VNbN2 (space group Imm2), -1.2% [001] uniaxial strain
functional: WC
electronic density of states near the Fermi level (within about 0.2 eV): 0.149 states/eV per atom

Y4AsP2Se (space group P2/m)
functional: AM05
electronic density of states near the Fermi level (within about 0.2 eV): 0.218 states/eV per atom